Task: estimate the GGA-PBEsol result for RuRhAl2 (P4/mmm).
Answer: enthalpy of formation -0.90 eV per atom